Computed values

Ba1 In1 Pt4 in F-43m, cubic
functional: TASK
remark: doubtful
average DOS within approximately ±0.4 eV of the Fermi level: 0.291 states/eV per atom

Cr1 Mo3 Nb2 in R-3m, rhombohedral
functional: DFT (PBEsol)
heat of formation: 0.1 eV atom⁻¹

As1 Pt1 Sb1 in P2_13, cubic
functional: N12-SX
computed band gap: 0.6 eV

Ge4 Mn1 Se5 in I4, tetragonal
functional: DFT-LDA
remark: doubtful: it includes the strain energy of another functional's geometry
heat of formation: -0.2 eV atom⁻¹

SrZn4Ge3 in P4/mmm, neutral Zn interstitial, 32-atom cell, from the pure elements
functional: DFT (PBEsol)
E_f: 1.2 eV

NaPdO6I in P312, (11-20) surface, 7.7 Å film
functional: DFT (PBEsol)
remark: doubtful: the gap is so narrow that the bands may be crossed or inverted
computed minimum direct energy gap: 0.150 eV

Ir3 Pt1 in P4/mmm, tetragonal, (110) slab, 5.8 Å film
functional: r2SCAN meta-GGA
average DOS within approximately ±0.2 eV of the Fermi level: 1.242 states/eV per atom

Al1 Co2 Ti3 in P4/mmm, tetragonal
functional: MACE-MPA-0 (machine-learned potential)
heat of formation: -0.4 eV atom⁻¹

hcp Ag, Mo substitutional (Mo_Ag), 1 in 36
functional: DFT-LDA
average DOS within approximately ±0.4 eV of the Fermi level: 0.370 states/eV per atom
spin polarization near E_F: -2.22 %
total magnetic moment per cell: 2.077 μ_B
maximum atom-resolved spin moment: 1.922 μ_B

Se1 Te2 in R3m, rhombohedral, 2D slab, 4 layers
functional: r2SCAN+D3(BJ)
computed band gap: 0.0 eV

Ca1 Nb2 O6 Sr1 in I-42m, tetragonal, (100) slab, 5.6 Å film
functional: HSE12s
average DOS within approximately ±0.2 eV of the Fermi level: 0.461 states/eV per atom

δ-Ni2Al3
functional: optB88-vdW
computed band gap: 0.0 eV

L10 VRh, vanadium-site Hf (Hf_V), 1 in 16
functional: HSE06 hybrid DFT
remark: doubtful: it includes the strain energy of another functional's geometry
ΔE_sub: -0.9 eV

Sb6 Y5 Zr1 in C2/m, monoclinic
functional: rev-vdW-DF2
computed band gap: 0.0 eV

L10 TiAl, Ti-site Ru (Ru_Ti), 25% Ru
functional: DFT (PBEsol)
average DOS within approximately ±0.4 eV of the Fermi level: 0.812 states/eV per atom

Mo1 Se8 V1 W2 in Pmm2, orthorhombic, W-site Nb (Nb_W) (site 2 of 2), 1 in 4
functional: rVV10
ΔE_sub: -0.9 eV

Mg1 Rh4 Se8 in F-43m, cubic, (001) slab, 15.6 Å film
functional: r2SCAN+SOC
remark: doubtful: it includes the strain energy of another functional's geometry
surface formation energy: 0.4 J m-2

Ga1 Mg4 Sn1 in P4/mmm, tetragonal, (101) slab, 15.2 Å film
functional: HISS
computed band gap: 0.0 eV

Pt4 Rh1 in I4/m, tetragonal
functional: MVS
remark: doubtful: the average over energy may be far from the value at the Fermi level itself, and can even change the other way
average DOS within approximately ±0.4 eV of the Fermi level: 1.520 states/eV per atom

perovskite LaTiO3 in Pnma, orthorhombic, La-site Sr (Sr_La), 1 in 8
functional: OFR2
average DOS within approximately ±0.4 eV of the Fermi level: 0.453 states/eV per atom

Cd3 Mg1 S2 Se2 in Amm2, orthorhombic, neutral S vacancy (V_S) (next to 4 Cd), 32-atom cell
functional: HSE06 hybrid DFT
computed largest spacing between adjacent energy levels near the Fermi level: 2.210 eV
computed gap between the highest occupied and lowest unoccupied levels: 2.210 eV

VPt8 in I4/mmm, Ge substituting for Pt (next to 10 Pt and 2 V), 1 in 24
functional: HSE06 hybrid DFT
remark: doubtful: it includes the strain energy of another functional's geometry
ΔE_sub: -0.8 eV

Ag1 Au1 Sc1, (110) surface slab, about 7 Å thick, with Cd for the outermost Ag
functional: DFT (PBEsol)
average DOS within approximately ±0.2 eV of the Fermi level: 0.518 states/eV per atom

N4 Ta1 Ti7 in C2/m, monoclinic, far pair
functional: DFT (PBEsol)
average DOS within approximately ±0.4 eV of the Fermi level: 0.486 states/eV per atom